crystal & symmetry & theory & energy of mixing from SnSi2 and SnGe2 in the C2/m structure [meV/atom] \\
\hline
GeSiSn & Cm, #8 & PET-OMAD-S (machine-learned potential) & 6.581 \\